Relaxed structures from a DFT study of B at the coincidence interface of Rh(111) with Ti(0001)

They can include metastable forms and reference structures, such as a clean host or a free molecule. Learned potentials proposed many of the starting structures, and made any amorphous part.

A periodic cell (BRh96Ti52), relaxed in r2SCAN with the first 29 atoms held:
149
Lattice="10.749 0 0 -5.3745 9.3089 0 -5.3745 3.103 22.1486" pbc="T T T"
Ti -4.969 7.659 18.939
Ti -3.785 2.795 19.011
Ti -0.864 3.446 18.991
Ti 2.001 4.011 18.991
Ti 4.849 4.749 19.002
Ti -2.893 5.594 19.023
Ti 0.08 6.21 18.991
Ti 2.954 6.893 19.023
Ti -1.983 8.308 19.002
Ti 0.976 9.065 19.011
Ti -7.024 9.92 19.002
Ti -4.219 10.489 19.023
Ti -1.349 11.116 19.011
Rh 0.406 4.556 21.026
Rh -6.277 6.887 21.047
Rh -3.647 6.912 21.047
Rh -4.983 9.177 21.047
Rh -2.258 4.454 21.055
Rh -4.87 4.568 21.092
Rh 3.139 4.638 21.051
Rh -1.033 6.882 21.051
Rh 1.65 6.914 21.055
Rh -7.695 9.118 21.092
Rh -2.342 9.29 21.092
Rh -6.264 11.456 21.051
Rh -3.549 11.609 21.055
Rh 0.303 9.237 21.178
Rh -8.971 11.435 21.178
Rh -0.864 11.614 21.178
Rh 1.776 0.652 1.214
Rh 4.455 0.665 1.186
Rh 7.125 0.703 1.186
Rh 9.817 0.719 1.217
Rh 0.418 3.006 1.184
Rh 3.091 2.981 1.184
Rh 5.757 2.996 1.185
Rh 8.445 3.019 1.184
Rh -0.945 5.321 1.184
Rh 1.742 5.345 1.184
Rh 4.398 5.319 1.217
Rh 7.085 5.323 1.215
Rh -2.252 7.634 1.218
Rh 0.427 7.672 1.184
Rh 3.102 7.698 1.214
Rh 5.779 7.661 1.255
Rh -0.934 2.248 3.379
Rh 1.747 2.226 3.383
Rh 4.427 2.224 3.371
Rh 7.122 2.241 3.37
Rh -2.285 4.56 3.382
Rh 0.405 4.558 3.384
Rh 3.074 4.553 3.38
Rh 5.762 4.553 3.384
Rh -3.624 6.876 3.397
Rh -0.927 6.871 3.38
Rh 1.752 6.886 3.383
Rh 4.427 6.888 3.397
Rh -4.964 9.218 3.397
Rh -2.271 9.2 3.384
Rh 0.414 9.208 3.371
Rh 3.096 9.228 3.384
Rh 5.779 1.456 5.531
Rh 0.415 1.464 5.564
Rh 3.099 1.467 5.559
Rh 8.473 1.471 5.552
Rh -0.931 3.78 5.574
Rh 1.745 3.791 5.574
Rh 4.418 3.783 5.553
Rh 7.128 3.77 5.559
Rh -2.282 6.096 5.564
Rh 0.398 6.103 5.574
Rh 3.077 6.116 5.564
Rh 5.77 6.102 5.559
Rh -3.615 8.434 5.559
Rh -0.93 8.424 5.553
Rh 1.733 8.438 5.559
Rh 4.431 8.449 5.559
Rh 5.765 3.105 7.715
Rh -3.621 5.314 7.741
Rh -2.289 7.616 7.748
Rh -4.973 7.661 7.701
Rh 3.069 7.666 7.741
Rh -1.017 9.928 7.716
Rh -6.274 10.008 7.748
Rh -3.613 10.003 7.739
Rh 1.837 9.953 7.714
Rh -2.239 3.014 7.776
Rh 0.419 3.016 7.777
Rh 3.064 3.043 7.777
Rh -0.939 5.317 7.776
Rh 1.732 5.342 7.778
Rh 4.398 5.362 7.751
Rh 0.386 7.619 7.775
B 5.779 1.457 8.872
Rh -3.69 6.835 9.933
Rh 4.415 6.969 9.939
Rh -4.898 9.191 9.929
Rh 1.809 2.213 10.046
Rh -2.33 4.517 10.047
Rh 5.692 4.587 10.046
Rh 1.728 6.948 10.049
Rh -2.266 9.126 10.044
Rh 3.154 9.278 10.044
Rh -0.879 2.215 10.104
Rh 0.404 4.558 10.092
Rh 3.077 4.622 10.103
Rh -0.989 6.842 10.101
Rh 4.375 2.226 10.184
Rh 7.145 2.289 10.186
Rh 0.438 9.165 10.185
Ti 0.761 2.905 12.124
Ti -4.043 4.328 12.14
Ti -1.192 5.067 12.124
Ti 1.659 5.678 12.123
Ti 4.594 6.325 12.123
Ti -3.216 7.281 12.121
Ti 2.449 8.511 12.137
Ti -5.515 9.347 12.121
Ti -2.545 10.117 12.14
Ti -2.102 2.164 12.211
Ti 3.73 3.57 12.209
Ti -0.396 7.917 12.208
Ti 0.411 10.757 12.231
Ti -0.84 3.374 14.41
Ti 2.055 4.058 14.408
Ti 4.97 4.764 14.441
Ti -2.89 5.531 14.382
Ti 0.016 6.224 14.408
Ti 2.909 6.919 14.381
Ti -4.964 7.654 14.363
Ti -2.053 8.395 14.441
Ti -7.061 9.804 14.441
Ti -4.163 10.512 14.381
Ti -3.747 2.677 14.463
Ti 0.865 9.09 14.462
Ti -1.26 11.198 14.462
Ti 0.796 2.86 16.746
Ti -4.119 4.372 16.724
Ti -1.255 5.061 16.746
Ti 1.677 5.739 16.745
Ti -6.208 6.446 16.7
Ti -3.3 7.189 16.699
Ti 2.513 8.563 16.723
Ti -5.397 9.336 16.699
Ti -2.549 10.035 16.723
Ti 3.725 3.569 16.753
Ti -0.4 7.921 16.753
Ti 0.405 10.76 16.784
Ti -7.481 11.48 16.753

A periodic cell (BRh95Ti52), relaxed in r2SCAN with the first 29 atoms held:
148
Lattice="10.749 0 0 -5.3745 9.3089 0 -5.3745 3.103 22.1486" pbc="T T T"
Ti -4.969 7.659 18.939
Ti -3.785 2.795 19.011
Ti -0.864 3.446 18.991
Ti 2.001 4.011 18.991
Ti 4.849 4.749 19.002
Ti -2.893 5.594 19.023
Ti 0.08 6.21 18.991
Ti 2.954 6.893 19.023
Ti -1.983 8.308 19.002
Ti 0.976 9.065 19.011
Ti -7.024 9.92 19.002
Ti -4.219 10.489 19.023
Ti -1.349 11.116 19.011
Rh 0.406 4.556 21.026
Rh -6.277 6.887 21.047
Rh -3.647 6.912 21.047
Rh -4.983 9.177 21.047
Rh -2.258 4.454 21.055
Rh -4.87 4.568 21.092
Rh 3.139 4.638 21.051
Rh -1.033 6.882 21.051
Rh 1.65 6.914 21.055
Rh -7.695 9.118 21.092
Rh -2.342 9.29 21.092
Rh -6.264 11.456 21.051
Rh -3.549 11.609 21.055
Rh 0.303 9.237 21.178
Rh -8.971 11.435 21.178
Rh -0.864 11.614 21.178
Rh 1.749 0.655 1.217
Rh 4.427 0.667 1.192
Rh 7.099 0.705 1.194
Rh 9.79 0.721 1.218
Rh 0.392 3.008 1.185
Rh 3.066 2.985 1.186
Rh 5.73 3.002 1.202
Rh 8.418 3.021 1.188
Rh -0.97 5.323 1.189
Rh 1.719 5.348 1.187
Rh 4.374 5.327 1.22
Rh 7.061 5.326 1.219
Rh -2.278 7.636 1.223
Rh 0.401 7.676 1.189
Rh 3.077 7.702 1.217
Rh 5.754 7.664 1.259
Rh 1.706 2.232 3.384
Rh 4.386 2.23 3.381
Rh 7.077 2.248 3.384
Rh -0.977 2.252 3.385
Rh -2.329 4.561 3.39
Rh 0.367 4.557 3.383
Rh 3.039 4.556 3.388
Rh 5.721 4.561 3.397
Rh -3.666 6.882 3.409
Rh -0.968 6.874 3.385
Rh 1.713 6.89 3.385
Rh 4.388 6.892 3.404
Rh -5.008 9.223 3.407
Rh -2.318 9.204 3.386
Rh 0.372 9.217 3.379
Rh 3.059 9.234 3.388
Rh -1.002 8.439 5.543
Rh 0.357 1.469 5.581
Rh 3.038 1.464 5.558
Rh 5.722 1.465 5.559
Rh 8.409 1.474 5.556
Rh -0.987 3.779 5.58
Rh 1.703 3.791 5.576
Rh 4.379 3.792 5.575
Rh 7.064 3.784 5.58
Rh -2.334 6.095 5.578
Rh 0.341 6.1 5.561
Rh 3.031 6.124 5.574
Rh 5.722 6.11 5.575
Rh -3.685 8.452 5.584
Rh 1.689 8.466 5.554
Rh 4.383 8.456 5.575
Rh -2.443 7.594 7.734
Rh 0.409 7.615 7.702
Rh 3.006 7.707 7.73
Rh -1.021 10.072 7.731
Rh -2.335 3.021 7.775
Rh 0.369 3.032 7.766
Rh 3.02 3.039 7.786
Rh 5.703 3.026 7.781
Rh -3.703 5.309 7.787
Rh -1.004 5.305 7.791
Rh 1.678 5.341 7.789
Rh 4.346 5.368 7.761
Rh -5.069 7.705 7.811
Rh -6.351 10.016 7.781
Rh -3.73 9.996 7.81
Rh 1.686 10.033 7.754
B -0.986 8.417 8.891
Rh 4.253 6.998 9.94
Rh -0.914 2.24 9.975
Rh 1.754 2.181 10.045
Rh 5.603 4.533 10.034
Rh -3.873 6.804 10.048
Rh 3.021 9.345 9.96
Rh 4.366 2.208 10.11
Rh 7.014 2.256 10.071
Rh -2.391 4.5 10.12
Rh 0.341 4.568 10.12
Rh 3.001 4.611 10.102
Rh 1.624 6.945 10.077
Rh -2.515 9.127 10.104
Ti -5.11 9.222 10.148
Rh -1.108 6.784 10.188
Rh 0.373 9.264 10.213
Ti -2.026 2.123 12.069
Ti 0.777 2.84 12.085
Ti 3.805 3.533 12.145
Ti -3.958 4.363 12.114
Ti 1.753 5.624 12.14
Ti 4.738 6.325 12.095
Ti -3.017 7.294 12.137
Ti 2.699 8.393 12.06
Ti -1.124 5.016 12.225
Ti -0.18 7.872 12.203
Ti -2.288 10.115 12.205
Ti 0.548 10.792 12.232
Ti -3.605 2.686 14.433
Ti -0.761 3.308 14.418
Ti 2.117 3.985 14.387
Ti 5.033 4.742 14.412
Ti -2.854 5.545 14.408
Ti 0.111 6.208 14.425
Ti 2.995 6.882 14.379
Ti -4.89 7.657 14.386
Ti 1.001 9.085 14.426
Ti -6.949 9.792 14.405
Ti -4.066 10.474 14.407
Ti -1.933 8.374 14.452
Ti -1.13 11.213 14.478
Ti -5.356 9.328 16.627
Ti 0.844 2.84 16.739
Ti 3.757 3.575 16.746
Ti -4.091 4.349 16.72
Ti -1.222 5.054 16.74
Ti 1.714 5.717 16.743
Ti -6.142 6.436 16.69
Ti -3.275 7.198 16.698
Ti -0.341 7.916 16.747
Ti 2.57 8.566 16.697
Ti -2.515 10.034 16.725
Ti -7.441 11.451 16.738
Ti 0.458 10.748 16.775

A periodic cell (Rh96Ti52), relaxed in r2SCAN with the first 29 atoms held:
148
Lattice="10.749 0 0 -5.3745 9.3089 0 -5.3745 3.103 22.1486" pbc="T T T"
Ti -4.969 7.659 18.939
Ti -3.785 2.795 19.011
Ti -0.864 3.446 18.991
Ti 2.001 4.011 18.991
Ti 4.849 4.749 19.002
Ti -2.893 5.594 19.023
Ti 0.08 6.21 18.991
Ti 2.954 6.893 19.023
Ti -1.983 8.308 19.002
Ti 0.976 9.065 19.011
Ti -7.024 9.92 19.002
Ti -4.219 10.489 19.023
Ti -1.349 11.116 19.011
Rh 0.406 4.556 21.026
Rh -6.277 6.887 21.047
Rh -3.647 6.912 21.047
Rh -4.983 9.177 21.047
Rh -2.258 4.454 21.055
Rh -4.87 4.568 21.092
Rh 3.139 4.638 21.051
Rh -1.033 6.882 21.051
Rh 1.65 6.914 21.055
Rh -7.695 9.118 21.092
Rh -2.342 9.29 21.092
Rh -6.264 11.456 21.051
Rh -3.549 11.609 21.055
Rh 0.303 9.237 21.178
Rh -8.971 11.435 21.178
Rh -0.864 11.614 21.178
Rh 1.778 0.65 1.218
Rh 4.458 0.66 1.191
Rh 7.127 0.698 1.191
Rh 9.819 0.715 1.224
Rh 0.42 3.003 1.191
Rh 3.094 2.977 1.188
Rh 5.761 2.992 1.203
Rh 8.448 3.014 1.191
Rh -0.944 5.319 1.192
Rh 1.745 5.342 1.193
Rh 4.4 5.317 1.222
Rh 7.089 5.32 1.217
Rh -2.25 7.632 1.221
Rh 0.428 7.67 1.189
Rh 3.102 7.695 1.218
Rh 5.781 7.658 1.258
Rh -0.935 2.24 3.392
Rh 1.751 2.219 3.388
Rh 4.436 2.216 3.381
Rh 7.12 2.233 3.384
Rh 3.078 4.546 3.393
Rh 5.767 4.545 3.388
Rh -2.281 4.553 3.392
Rh 0.407 4.552 3.395
Rh -3.619 6.873 3.4
Rh -0.923 6.871 3.392
Rh 1.752 6.882 3.391
Rh 4.428 6.883 3.401
Rh -4.962 9.213 3.407
Rh -2.267 9.195 3.393
Rh 0.415 9.204 3.384
Rh 3.097 9.222 3.393
Rh 5.78 6.083 5.545
Rh 0.415 1.449 5.583
Rh 5.783 1.445 5.578
Rh 3.118 1.458 5.559
Rh 8.458 1.453 5.559
Rh -0.931 3.76 5.585
Rh 1.754 3.776 5.585
Rh 4.438 3.774 5.57
Rh 7.125 3.76 5.577
Rh -2.285 6.086 5.577
Rh 0.399 6.102 5.582
Rh 3.083 6.112 5.578
Rh -3.617 8.431 5.571
Rh -0.939 8.428 5.584
Rh 1.741 8.441 5.577
Rh 4.435 8.442 5.575
Rh -3.63 5.289 7.75
Rh 4.419 5.352 7.741
Rh -4.97 7.654 7.736
Rh 3.072 7.678 7.748
Rh -2.257 2.987 7.78
Rh 0.427 3.006 7.78
Rh 3.103 3.023 7.764
Rh 5.77 2.999 7.78
Rh -0.939 5.298 7.773
Rh 1.734 5.339 7.783
Rh -2.291 7.612 7.76
Rh 0.383 7.636 7.775
Rh -6.304 9.987 7.814
Rh -3.597 9.982 7.772
Rh -0.925 9.965 7.787
Rh 1.765 9.996 7.782
Ti -4.819 9.234 9.777
Rh 4.413 6.998 9.922
Rh 1.861 2.225 10.035
Rh 5.699 4.545 10.009
Rh -3.702 6.814 9.968
Rh 1.744 6.971 10.002
Rh -2.241 9.118 10.031
Rh -0.841 2.176 10.072
Rh 4.473 2.192 10.082
Rh 7.117 2.206 10.059
Rh -2.324 4.473 10.068
Rh 0.408 4.543 10.09
Rh 3.084 4.649 10.057
Rh -1.002 6.808 10.059
Rh 0.44 9.232 10.089
Rh 3.149 9.255 10.142
Ti -2.179 2.159 12.126
Ti 0.682 2.828 12.074
Ti 3.695 3.506 12.081
Ti -4.027 4.338 12.113
Ti -1.191 5.096 12.127
Ti 1.662 5.656 12.066
Ti 4.645 6.261 12.087
Ti -3.265 7.335 12.147
Ti -0.394 7.931 12.068
Ti -2.579 10.083 12.123
Ti -5.955 9.098 12.197
Ti 0.411 10.771 12.167
Rh 2.124 8.305 12.423
Ti 2.051 4.041 14.342
Ti -4.208 10.456 14.348
Ti -0.863 3.381 14.379
Ti 4.928 4.748 14.395
Ti -2.904 5.551 14.381
Ti 0.062 6.286 14.359
Ti 2.992 7.014 14.369
Ti -4.943 7.642 14.387
Ti -1.994 8.391 14.421
Ti -1.286 11.223 14.426
Ti -3.76 2.726 14.457
Ti 0.877 9.129 14.47
Ti -7.108 9.861 14.5
Ti 0.793 2.847 16.716
Ti 3.72 3.576 16.731
Ti -4.138 4.394 16.715
Ti -1.246 5.069 16.721
Ti 1.683 5.735 16.717
Ti -6.203 6.434 16.698
Ti -3.288 7.205 16.702
Ti -0.401 7.92 16.743
Ti 2.495 8.563 16.712
Ti -5.413 9.339 16.698
Ti -2.56 10.031 16.697
Ti 0.393 10.766 16.767
Ti -7.493 11.51 16.753

A slab (BRh96Ti52, net moment 19.1 μB), relaxed in r2SCAN with the first 29 atoms held:
149
Lattice="10.749 0 0 -5.3745 9.3089 0 0 0 32.92" pbc="T T F"
Ti 9.1 0.612 13.345
Ti -0.865 3.447 13.334
Ti 2.001 4.011 13.334
Ti 4.849 4.749 13.345
Ti 0.08 6.211 13.334
Ti 5.78 7.66 13.281
Ti -1.983 8.309 13.345
Ti 1.156 1.181 13.366
Ti 4.026 1.808 13.354
Ti 6.964 2.796 13.354
Ti -2.893 5.595 13.366
Ti 2.954 6.894 13.366
Ti 0.976 9.066 13.354
Rh -0.889 2.148 15.394
Rh 1.826 2.3 15.398
Rh -2.259 4.455 15.398
Rh 0.405 4.557 15.369
Rh 3.139 4.639 15.394
Rh 5.879 4.569 15.435
Rh -3.647 6.913 15.39
Rh -1.033 6.882 15.394
Rh 1.649 6.914 15.398
Rh 4.472 6.888 15.39
Rh 3.054 9.119 15.435
Rh -4.983 9.178 15.39
Rh -2.342 9.291 15.435
Rh 7.153 2.127 15.521
Rh 4.511 2.305 15.521
Rh 0.302 9.237 15.521
Ti 10.73 0.023 6.503
Ti 2.888 0.734 6.499
Ti 5.779 1.454 6.528
Ti 8.659 2.18 6.524
Ti 0.811 2.887 6.525
Ti 3.709 3.584 6.524
Ti 6.601 4.316 6.499
Ti -1.245 5.039 6.525
Ti 1.647 5.743 6.524
Ti 4.541 6.456 6.504
Ti -3.31 7.19 6.503
Ti -0.407 7.904 6.525
Ti 2.473 8.618 6.499
Ti 9.085 0.504 8.676
Ti 1.243 1.201 8.671
Ti 4.118 1.907 8.696
Ti 7.002 2.664 8.696
Ti -0.842 3.361 8.694
Ti 2.062 4.075 8.694
Ti 4.948 4.79 8.676
Ti -2.92 5.508 8.671
Ti -0.008 6.232 8.694
Ti 2.89 6.959 8.671
Ti 5.778 7.659 8.666
Ti -2.071 8.374 8.676
Ti 0.842 9.098 8.696
Ti 10.715 0.035 11.051
Ti 2.834 0.719 11.065
Ti 5.779 1.454 11.115
Ti 8.638 2.177 11.088
Ti 0.797 2.864 11.091
Ti 3.724 3.567 11.088
Ti 6.616 4.372 11.064
Ti -1.257 5.063 11.091
Ti 1.675 5.743 11.091
Ti 4.541 6.437 11.051
Ti -3.292 7.198 11.051
Ti -0.398 7.925 11.088
Ti 2.514 8.579 11.065
Rh 8.499 1.43 17.715
Rh 0.43 1.467 17.683
Rh 3.105 1.491 17.713
Rh -0.917 3.766 17.689
Rh 1.753 3.804 17.689
Rh 4.445 3.818 17.716
Rh 7.153 3.753 17.712
Rh -2.28 6.081 17.684
Rh 0.384 6.098 17.689
Rh 3.072 6.122 17.681
Rh 5.794 6.108 17.682
Rh -3.628 8.447 17.684
Rh -0.973 8.422 17.716
Rh 1.713 8.425 17.712
Rh 4.432 8.425 17.682
Rh 5.78 1.453 17.751
Rh 1.756 0.681 19.883
Rh 4.431 0.679 19.903
Rh 7.128 0.672 19.899
Rh 9.827 0.671 19.877
Rh 0.416 3.004 19.881
Rh 3.1 3.022 19.889
Rh 5.787 3.009 19.9
Rh 8.481 2.991 19.889
Rh -0.942 5.324 19.881
Rh 1.746 5.34 19.876
Rh 4.439 5.347 19.876
Rh 7.127 5.325 19.878
Rh -2.294 7.652 19.882
Rh 0.39 7.656 19.889
Rh 3.088 7.664 19.878
Rh 5.783 7.66 19.874
Rh -0.931 2.23 22.083
Rh 1.751 2.23 22.083
Rh 4.437 2.23 22.094
Rh 7.13 2.23 22.088
Rh -2.278 4.556 22.083
Rh 0.408 4.557 22.078
Rh 3.098 4.551 22.076
Rh 5.778 4.553 22.079
Rh -3.619 6.892 22.078
Rh -0.937 6.88 22.082
Rh 1.746 6.891 22.075
Rh 4.44 6.885 22.064
Rh -4.957 9.21 22.079
Rh -2.282 9.209 22.092
Rh 0.405 9.209 22.094
Rh 3.09 9.209 22.078
Rh 3.036 6.077 24.229
Rh 5.838 6.076 24.232
Rh 4.439 8.502 24.231
Rh 0.411 1.455 24.276
Rh 3.095 1.452 24.267
Rh 5.78 1.453 24.266
Rh 8.468 1.455 24.273
Rh -0.936 3.78 24.263
Rh 1.751 3.778 24.273
Rh 4.438 3.778 24.288
Rh 7.126 3.779 24.274
Rh -2.279 6.108 24.275
Rh 0.403 6.11 24.273
Rh -3.621 8.437 24.295
Rh -0.939 8.436 24.266
Rh 1.748 8.437 24.288
B 4.437 6.885 25.53
Rh 1.763 0.7 26.431
Rh 4.442 0.677 26.422
Rh 7.121 0.7 26.427
Rh 9.818 0.707 26.446
Rh 0.41 3.009 26.428
Rh 3.083 2.988 26.428
Rh 5.801 2.987 26.428
Rh 8.478 3.007 26.429
Rh -0.932 5.327 26.428
Rh 1.732 5.321 26.444
Rh 7.153 5.317 26.447
Rh -2.252 7.651 26.43
Rh 0.389 7.655 26.428
Rh 4.443 5.208 26.635
Rh 2.991 7.725 26.638
Rh 5.894 7.721 26.635

A slab (BRh96Ti52, net moment 13.3 μB), relaxed in r2SCAN with the first 29 atoms held:
149
Lattice="10.749 0 0 -5.3745 9.3089 0 0 0 32.92" pbc="T T F"
Ti 9.1 0.612 13.345
Ti -0.865 3.447 13.334
Ti 2.001 4.011 13.334
Ti 4.849 4.749 13.345
Ti 0.08 6.211 13.334
Ti 5.78 7.66 13.281
Ti -1.983 8.309 13.345
Ti 1.156 1.181 13.366
Ti 4.026 1.808 13.354
Ti 6.964 2.796 13.354
Ti -2.893 5.595 13.366
Ti 2.954 6.894 13.366
Ti 0.976 9.066 13.354
Rh -0.889 2.148 15.394
Rh 1.826 2.3 15.398
Rh -2.259 4.455 15.398
Rh 0.405 4.557 15.369
Rh 3.139 4.639 15.394
Rh 5.879 4.569 15.435
Rh -3.647 6.913 15.39
Rh -1.033 6.882 15.394
Rh 1.649 6.914 15.398
Rh 4.472 6.888 15.39
Rh 3.054 9.119 15.435
Rh -4.983 9.178 15.39
Rh -2.342 9.291 15.435
Rh 7.153 2.127 15.521
Rh 4.511 2.305 15.521
Rh 0.302 9.237 15.521
Ti 10.724 0.026 6.503
Ti 2.882 0.737 6.499
Ti 5.773 1.456 6.528
Ti 8.653 2.183 6.524
Ti 0.804 2.889 6.525
Ti 3.703 3.587 6.524
Ti 6.595 4.319 6.499
Ti -1.251 5.042 6.525
Ti 1.641 5.745 6.524
Ti 4.535 6.459 6.504
Ti -3.316 7.192 6.503
Ti -0.413 7.907 6.525
Ti 2.466 8.621 6.499
Ti 9.08 0.506 8.676
Ti 1.237 1.204 8.671
Ti 4.113 1.909 8.696
Ti 6.996 2.667 8.696
Ti -0.847 3.363 8.694
Ti 2.057 4.078 8.694
Ti 4.942 4.793 8.677
Ti -2.926 5.511 8.671
Ti -0.013 6.234 8.694
Ti 2.884 6.961 8.671
Ti 5.773 7.661 8.666
Ti -2.076 8.376 8.676
Ti 0.837 9.1 8.696
Ti 10.713 0.036 11.051
Ti 2.832 0.72 11.065
Ti 5.777 1.455 11.115
Ti 8.636 2.178 11.088
Ti 0.796 2.865 11.091
Ti 3.722 3.568 11.088
Ti 6.614 4.373 11.065
Ti -1.259 5.064 11.091
Ti 1.672 5.744 11.091
Ti 4.539 6.438 11.051
Ti -3.294 7.2 11.05
Ti -0.4 7.926 11.088
Ti 2.512 8.581 11.065
Rh 8.499 1.43 17.717
Rh 0.43 1.467 17.683
Rh 3.104 1.491 17.711
Rh -0.918 3.766 17.689
Rh 1.753 3.805 17.687
Rh 4.445 3.819 17.714
Rh 7.153 3.753 17.714
Rh -2.281 6.082 17.683
Rh 0.384 6.098 17.687
Rh 3.071 6.122 17.681
Rh 5.794 6.109 17.683
Rh -3.629 8.447 17.683
Rh -0.973 8.421 17.714
Rh 1.713 8.426 17.711
Rh 4.431 8.426 17.683
Rh 5.782 1.454 17.752
Rh 1.757 0.68 19.883
Rh 4.427 0.677 19.898
Rh 7.126 0.669 19.899
Rh 9.829 0.668 19.88
Rh 0.419 3.004 19.877
Rh 3.098 3.023 19.886
Rh 5.783 3.012 19.9
Rh 8.482 2.993 19.889
Rh -0.941 5.327 19.877
Rh 1.747 5.342 19.877
Rh 7.125 5.331 19.881
Rh 4.437 5.35 19.878
Rh -2.296 7.654 19.882
Rh 0.389 7.655 19.886
Rh 3.089 7.662 19.879
Rh 5.783 7.66 19.879
Rh -0.935 2.234 22.075
Rh 1.752 2.231 22.083
Rh 4.441 2.236 22.081
Rh 7.13 2.23 22.092
Rh -2.277 4.551 22.075
Rh 0.407 4.556 22.078
Rh 3.094 4.56 22.083
Rh 5.781 4.558 22.079
Rh -3.624 6.881 22.087
Rh -0.937 6.881 22.082
Rh 1.751 6.884 22.083
Rh 4.44 6.886 22.084
Rh -4.968 9.212 22.087
Rh -2.281 9.21 22.088
Rh 0.412 9.21 22.081
Rh 3.095 9.211 22.078
Rh 0.409 1.445 24.264
Rh 3.093 1.446 24.263
Rh 5.777 1.452 24.263
Rh 8.474 1.451 24.262
Rh -0.936 3.782 24.261
Rh 1.751 3.779 24.261
Rh 4.436 3.784 24.262
Rh 7.124 3.787 24.263
Rh -2.29 6.113 24.264
Rh 0.403 6.111 24.262
Rh 3.097 6.113 24.263
Rh 5.787 6.114 24.267
Rh -3.623 8.435 24.281
Rh -0.946 8.44 24.262
Rh 1.751 8.434 24.263
Rh 4.447 8.439 24.268
Rh 4.474 0.695 26.414
Rh 7.13 0.681 26.416
Rh 9.787 0.7 26.415
Rh 0.403 3.021 26.423
Rh 3.108 3.022 26.424
Rh 5.786 3.005 26.416
Rh 8.471 3.005 26.416
Rh -0.924 5.316 26.423
Rh 1.754 5.334 26.413
Rh 4.433 5.319 26.425
Rh 7.128 5.295 26.416
Rh 0.429 7.659 26.424
Rh 3.082 7.665 26.426
Rh 1.756 0.776 26.479
Rh -2.19 7.61 26.478
Rh 5.704 7.614 26.482
B -3.613 8.437 27.54
